DFT results

orthorhombic Hg3 S1 Te2 (#44) was studied in r2SCAN+rVV10, where its net moment equals 0.00 μB/atom.

tetragonal Ge1 V1 Zr1 (#139) was studied in r2SCAN meta-GGA, where its net moment equals 0.00 μB/atom.

Within HSE06 hybrid DFT, trigonal Cu1 S2 Sc1 (#156) is found to have a net moment of 0.00 μB/atom.

Within HSE06 hybrid DFT, CsCdP (P63/mmc) is found to have a net moment of 0.00 μB/atom.

SrCdAsH (P3m1) was studied in HSE06 hybrid DFT, where its net moment equals 0.00 μB/atom.

Within r2SCAN meta-GGA, tetragonal Ge1 O8 Th1 Zr2 (#121) is found to have a net moment of 0.00 μB/atom.

Within r2SCAN meta-GGA, Na2ThTeO6 (R-3) is found to have a net moment of 0.00 μB/atom.

trigonal Cd1 O6 Te1 Zr1 (#149) was studied in r2SCAN meta-GGA, where its net moment equals 0.00 μB/atom.